| Crystal | Space group | Case | Method | Remark | Result |
|---|---|---|---|---|---|
| inverse spinel zinc orthostannate | P4_122 | As_{i} | DFT (r2SCAN) | - | nearest-neighbour As–O distance, charge state +3 1.75 Å; nearest-neighbour As–O distance, charge state +1 1.84 Å |
| diamond (carbon) | - | In_{C}, net magnetization 1 μB (q = 0), 0 μB (q = -1) | HISS | - | mass-weighted lattice relaxation ΔQ between the 0 and -1 charge states 0.48 amu^½ Å; max. atomic displacement, 0/-1 0.04 Å |
| iridium oxide (IrO2) | P4_2/mnm | V_O–Cl complex, Cl adjacent to 3 Ir and 5 O, including the cost of creating the O vacancy, relative to gas-phase Cl2 and pure oxygen | RPBE on rescaled r2SCAN geometries | not checked against measurements | energy of solution ΔE_sol (ZPE not included) 3.01 eV; solution energy including r2SCAN zero-point energy 3.07 eV |
| SiH3N(CH3)2(a) → SiH2N(CH3)2(a) + H(a) on Si-terminated Mo3Si(110) predosed to a coverage of 16.3 O atoms/nm² | - | in-plane cell area 1.35 nm² | harmonic transition-state theory on rev-vdW-DF2 | this method missed its lab check on clean surfaces' barriers; the surface itself rearranges; counts from the reactant's rearranged layer; the top may be too high, as its layer is in a higher form than the reactant's; the search may have missed a lower arrangement of the layer; may include a further rebuilding of the surface; any barrier to entering the layer is left out; may be too fast, as any rise to the separated fragments isn't counted | log10 of the reactive sticking probability at 300 °C, assuming no blocking by the layer 0.0 |
| rock-salt magnesium oxide | - | Sc_{Mg}, net magnetization 0 μB (q = +1), 1 μB (q = 0) | HISS | the carrier changes its orbital on the way; such barriers missed their lab check, and real ones can be far lower | non-radiative electron-capture barrier by Marcus theory, starting from charge state +1 0.03 eV |
| SiO2 on 4H-SiC(11-20) | - | Si atom (bonded to 3 O at 1.61 to 1.72 Å and 1 C at 1.79 Å; 3.0 Å from the defect's centre; 0.4 Å into the amorphous SiO2 from the interface) at Si on C's site (charge +2; 2.6 Å into the 4H-SiC from the interface) in a stack | r2SCAN ΔSCF on HSE06 geometries | atoms' shifts narrowly missed their lab check; one small model of the interface; includes a wider rearrangement of the stack; atoms move off their sites; the frozen core made Si's shifts 12% too large in test molecules; not converged with the cell's size | Si 2p BE shift vs. the same atom without the defect 3.40 eV |
| initially bare Cu(100), then modified (added Cl: 7.9 per nm²) | - | recoil ejection of Cu from the surface, kick along the outward normal to the Cu atom, which has 8 Cu-Cu and 2 Cu-Cl bonds to the surface and lies 1.66 Å below the highest atom, 1.01 nm² cell at 0 K, one trajectory after a recoil of 6.237 eV | r2SCAN molecular dynamics | - | increase in potential energy at t = 107.72 fs 3.21 eV; increase in potential energy at t = 136.91 fs 3.58 eV; increase in potential energy at t = 163.32 fs 4.30 eV; increase in potential energy at t = 189.18 fs 4.99 eV |
| reaction Ti(CH3CH(CH3)O)4* → Ti(CH3CH(CH3)O)3(CH3C(CH3)O)* + H* on Si/Ti-terminated Ti5Si3(0001) | - | - | optB88-vdW//rev-vdW-DF2 | the same calculation in rev-vdW-DF2 missed its lab check; the program warned about an electronic state | barrier height from the adsorbed reactant to the transition state 0.63 eV; ETS relative to the gas-phase reactant -3.32 eV |
| diamond cubic Si | Fd-3m | Ge on Si's site next to interstitial C, net spin 0 μB at charge 0 and 1 μB at charge -1 | DD-r2SCAN | - | acceptor level (0/1-) above Ev 0.95 eV; acceptor level (0/1-) below Ec 0.20 eV |
| AlInP2 | P-4m2 | Zr_{In} | r2SCAN with HSE06 band edges + a polaron self-interaction correction | less sure for a partly filled d or f shell; this method missed its lab check | donor level (1+/0) above Ev 1.43 eV; donor level (1+/0) below Ec 0.84 eV |
| GaSe-like InS monolayer supported on a polar α-In2Se3-like Ga2Se3 monolayer | - | 1×1 on 1×1 supercells, polar layer strained to fit, its dipole pointing away from the GaSe-type InS on its sixfold side | optB86b-vdW | not checked against measurements; sensitive to the choice of valence shells | binding energy per area between adjacent layers 19.91 meV/Å²; vdW gap d_vdW (atomic plane to atomic plane) 2.950 Å |
| reaction Ru(C2H5)Cp(CO)2* → Ru(C2H5)(CO)2* + (Cp)* on Ru(0001) precovered with 5.0 O per nm² | - | in-plane cell area 1.59 nm² | harmonic transition-state theory on rev-vdW-DF2 | this method missed its lab check on clean surfaces' barriers; the barrier may be too high, as the path starts above the reactants' lowest state; DFT didn't follow the whole path; may be too fast, as any rise to the separated fragments isn't counted | log10 k_fwd (s⁻¹) at 200 °C 1.8; log10 k_fwd (s⁻¹) at 300 °C 3.7; log10 k_fwd (s⁻¹) at 400 °C 5.0; log10 of the reactive sticking probability at 300 °C, assuming no blocking by the layer 0.0 |